Computed values

Crystal, Space group, Case, Theory, Remark, Result, experiment
Fe5Co4Pd, "P4/mmm, tetragonal", -, SevenNet-0 (machine-learned potential), doubtful: it relaxed to a cell whose proportions differ from the given one's by over 8%, lowest optical phonon at the zone centre (negative if imaginary) 50.54 cm⁻¹, -
KCu2BN2, "I4/mmm, tetragonal", -, PET-OMAD-S (machine-learned potential), -, formation energy 0.00 eV/atom, -
CsAu3O2, "P-3m1, trigonal", -0.75% biaxial strain in the (10-10) plane, DFT-PBE, -, theoretical band gap 1.88 eV, -
IrO2, P42/mnm, +1% uniaxial strain along [001], DFT-r2SCAN, -, lattice constant a 4.472 Å; lattice constant c 3.193 Å; density 11.66 g/cm³; mean distance to the nearest neighbour 1.958 Å; shortest distance from Ir to its first shell of neighbours 1.958 Å; longest distance from Ir to its first shell of neighbours 2.000 Å, "unstrained IrO2 (P42/mnm): density = 11.7 g/cm³; unstrained IrO2 (tetragonal, P42/mnm): a = 4.498, c = 3.154 Å"